Calculated properties

compound; space group; case; functional; elastic constant C33 [GPa]; elastic constant C44 [GPa]; Poisson's ratio (Hill average); longitudinal speed of sound in a polycrystal [km/s]; transverse speed of sound in a polycrystal [km/s]; elastic Debye temperature [K]
Mg3S2Se; P3m1, No. 156; at 3 GPa; DFT (PBEsol); 99.65; 12.43; 0.395; 5.707; 2.374; 283.0